Calculations on the Ir2BaBAs(1 0 0) surface (I4mm) (slab thickness = 11.9 Å) with DFT-LDA (remark: doubtful: it includes the strain energy of another functional's geometry) yield an E_surf of 1.5 J/m2.

Calculations on a slab model of the (110) surface of ScNaCs2H6 (thickness ~9 Å, I replacing the outermost H atoms) with r2SCAN meta-GGA yield a DOS within ~0.2 eV of EF of 0.392 states/eV per atom.

With rVV10, we obtain for a neutral Te vacancy (site 2 of 4) in NbW3Se4Te4 (Pm) (24-atom cell) a DOS within ~0.4 eV of EF of 0.484 states/eV per atom.

With DFT-LDA, we obtain for a neutral V_Te center (site 3 of 3) in Mo2Ti2S5Te3 (P3m1) (supercell size: 36 atoms) a DOS within ~0.4 eV of EF of 0.616 states/eV per atom.

With HSEsol, we obtain for Mg2Fe3P (R-3m) (remark: not the ground state) a maximum local spin moment of 2.746 μB.

Calculations on the (110) surface of Ta2Sn (I4/mmm) (10.0 Å film) with HSE06 hybrid DFT yield an electron work function of 4.4 eV.

With DFT-LDA, we obtain for In6N3PAs2 (P31m) a DOS within ~0.4 eV of EF of 0.152 states/eV per atom.

Calculations on the Ni2PdP(0 1 0) surface (Cmcm) (slab thickness = 8.3 Å) with r2SCAN meta-GGA yield an electron work function of 4.7 eV.

Calculations on the (001) surface of CsC2N5 (C2/c) (6.0 Å film) with HSE12 yield a theoretical band gap of 6.3 eV.

With DFT (PBEsol), we obtain for the GaAu2Y3Mg3(10-10) surface (P-62m) (slab thickness = 6.6 Å) an E_surf of 1.3 J/m2.

Calculations on the Bi4Pt2Rh(0 0 1) surface (C2/m) (slab thickness = 12.1 Å) with r2SCAN+D3(BJ)-ATM yield a DOS within ~0.2 eV of EF of 0.547 states/eV per atom.

Calculations on a Pd_Al center in AlPt3 (I4/mcm) (substitution level 1/8) with HSE06 hybrid DFT yield a substitutional energy of 4.0 eV.

Calculations on Zn2HgCdMg2Te6 (C2) with HSE06 hybrid DFT (remark: doubtful: it includes the strain energy of another functional's geometry) yield an enthalpy of mixing ΔH_mix from the Imm2 end members MgHgZnTe3 and MgCdZnTe3 of 0.280 meV atom⁻¹.

With r2SCAN meta-GGA, we obtain for the CuPdSc2(1 1 0) surface (P4/mmm) (slab thickness = 9.2 Å) an avg. NN distance rNN of 2.668 angstrom, a height difference between the highest and lowest nuclei in the film of 7.024 angstrom and a minimum nearest-neighbour distance of 2.632 angstrom.

Calculations on Ti2NiZn5 (I4/mmm) with MACE-MPA-0 (machine-learned potential) yield a compression modulus of 108 GPa.

Calculations on a Zn_Pt center in Pd2Pt6B (Fm-3m) (substitution level 1/24) with r2SCAN+D3(BJ)-ATM yield a substitutional energy of -1.1 eV.

Calculations on a Bi_Te center in a sheet of ScTeI (substitution level 1/12) with r2SCAN meta-GGA yield an a of 4.068 angstrom, a lattice constant b of 5.847 angstrom, a thickness between the outermost atoms of 6.472 angstrom, an average of the 4 shortest interatomic distances from the doping site of 2.995 angstrom and an areal strain based on area per atom of -0.855 %.

Calculations on Co2Mn5 (C2/c) with DFT (PBEsol) yield a DOS within ~0.4 eV of EF of 1.176 states/eV per atom, a G_VRH of 169.5 GPa, an E_VRH of 430.4 GPa, a polycrystalline Poisson's ratio ν (Hill average) of 0.269, a longitudinal wave velocity of the polycrystalline aggregate of 7.644 km s⁻¹ and a polycrystalline transverse sound velocity of 4.295 km s⁻¹.

Calculations on a neutral P-on-Cu antisite in ScCu4P2 (P42/mnm) (28-atom cell, from the pure elements) with PET-OMat-S (machine-learned potential) yield a defect formation enthalpy ΔHf of 1.7 eV.

With HSE06 hybrid DFT, we obtain for the Zn4AuPt3(1 1 0) surface (P4/mmm) (slab thickness = 8.1 Å) (remark: doubtful: it includes the strain energy of another functional's geometry) an E_surf of 1.5 J/m2.

Calculations on an isolated sheet of MoSSe (R3m) (layer count 2) with MS1 (remark: doubtful) yield a valence band maximum below the vacuum level of 4.8 eV.

Calculations on the PdCo6Fe(11-20) surface (P3m1) (slab thickness = 5.0 Å) with r2SCAN meta-GGA yield a net spin moment of 1.8 μB per atom.

With r2SCAN meta-GGA, we obtain for the Co4Fe3(1 0 1) surface (I4/mmm) (slab thickness = 8.3 Å) a theoretical band gap of 0.0 eV.

With r2SCAN meta-GGA, we obtain for a Pb_In center (10-fold site) in In2AgAu6Sb (Cm) (substitution level 1/6) a substitutional energy of 0.6 eV.